pristine rhodium (111) substrate, surface Rh atom (bonded to 9 Rh, and to N of the adsorbate; 0.1 Å above the adsorbate-free surface's top heavy atom; one of 3 alike) beside adsorbed atomic N, surface coverage 1.01 nm⁻² | r²SCAN on r²SCAN+rVV10 geometries | Rh Bader charge (ground state) 0.19 e | Bader charge of Rh with the core hole (hole charge included) 0.05 e